First-principles data

O8 Si1 Ti1 Zr2 in #35, Nb<sub>Ti</sub>, 1/4 substitution by PBEsol+DMFT => largest lasting moment of a d shell in the paramagnet 0.745 μB, largest instantaneous moment of a d shell 1.480 μB